Calculated properties

Crystal, Symmetry, System, Theory, Remark, E_form [eV per atom], measured
Hf5Zr7Fe2Ni2, C2, -, PET-OMat-S (machine-learned potential), -, -0.1, -
CuCoAl, P-62m, -, MACE-MPA-0 (machine-learned potential), -, -0.1, -
Au2Cu, Pnma, -, PBEsol, -, 0.0, -
MgZrNi2, Fm-3m, -, PBEsol, -, -0.3, -
Pb8Cd2TeS3Se6, Pm, -, PBEsol, -, -0.5, -
Al3GaP2Sb2, Pm, -, PET-OMAD-S (machine-learned potential), -, -0.3, -
DyNi2P2, I4/mmm, -, OFR2, -, -1.0, -
V3CrSe8, R-3m, "two-dimensional crystal, 1 monolayer", HSE06, doubtful: it includes the strain energy of another functional's geometry, -0.8, -
In2Ti2O7, C2/m, -, MACE-MPA-0 (machine-learned potential), -, -2.5, -
Cd5Se3Te2, R3m, -, r2SCAN, -, -0.7, -
Mo2SSeTe2, Cm, -, SCAN+rVV10, doubtful: it includes the strain energy of another functional's geometry, -0.5, -
SrPdGa4, Cmcm, -, BLYP, doubtful: it includes the strain energy of another functional's geometry, -0.4, -
AlInSe2, Cm, -, LDA, doubtful: it includes the strain energy of another functional's geometry, -0.6, -
ZrPt2Se5Te, Cm, -, r2SCAN+D3(BJ), -, -0.7, -
Sn2SSe, Pmc2_1, "two-dimensional crystal, 1 monolayer", LDA, doubtful: it includes the strain energy of another functional's geometry, -0.3, -
Ca3InO, P6_3/mmc, -, MACE-MPA-0 (machine-learned potential), -, -1.5, -
Rb2MoWCl12, R-3m, -, optPBE-vdW, doubtful: it includes the strain energy of another functional's geometry, -1.4, -
Y8Zn2In, C2/m, -, r2SCAN+rVV10, doubtful: it includes the strain energy of another functional's geometry, -0.3, -
Ba2ZnAl, R3m, -, HSE06, doubtful: it includes the strain energy of another functional's geometry, -0.2, -
CsTaAsPO8, Cm, -, LDA, doubtful: it includes the strain energy of another functional's geometry, -2.4, -
MgZnSe2, Cmmm, -, LDA, doubtful: it includes the strain energy of another functional's geometry, -0.9, -
InGa2Al2P5, I-4m2, -, r2SCAN+D3(BJ)-ATM, -, -0.6, -
CaY5Ru4, P4/mmm, -, optB88-vdW, doubtful: it includes the strain energy of another functional's geometry, -0.3, -
KMg2Cd2As3, R-3m, -, r2SCAN, -, -0.6, -
Pt2NiIn4, R-3m, -, r2SCAN, -, -0.4, -
LaPb, I41/amd, -, r2SCAN, -, -0.7, -
AsSeCl, P3m1, "two-dimensional crystal, 1 monolayer", PET-OMAD-S+D3(BJ) (machine-learned potential), -, -0.3, -
vanadium monoxide, R-3m, -, r2SCAN, -, -1.8, "VO (Fm-3m): formation enthalpy -100 kcal/mol, or -2.17 eV/atom (298 K)"
Na2In2AsP, P-1, -, LDA, doubtful: it includes the strain energy of another functional's geometry, -0.3, -
TiVNi2Ge4, I4/mmm, -, LDA, doubtful: it includes the strain energy of another functional's geometry, -0.3, -
Ba2SrLu4O9, R32, -, r2SCAN, -, -3.5, -
TaPt, Pmma, -, SevenNet-0 (machine-learned potential), -, -0.6, -